First-principles data

[r²SCAN+rVV10] bilayer of WSiGeN4 (N-Si-N-W-N-Ge-N from the bottom) sliding from AbBcBbA BaAcAaB to AbBcBbA CbBaBbC stacking, site order: bottom to top, uppercase = anion (remark: not checked against measurements): magnitude of the electrostatic potential drop across a lone WSiGeN₄ layer on this lattice = 0.501 V, change in electrostatic potential difference across the slab (vacuum above minus vacuum below) = 88.8 mV, switchable vertical polarization in 2D (half the absolute difference in areal dipole density between the two states) = 0.393 pC/m, interlayer binding energy (in AbBcBbA BaAcAaB stacking) = 30.41 meV/Å², sliding barrier (out of AbBcBbA BaAcAaB stacking) = 45.69 meV per unit cell, sliding barrier per area (out of AbBcBbA BaAcAaB stacking) = 6.085 meV/Å²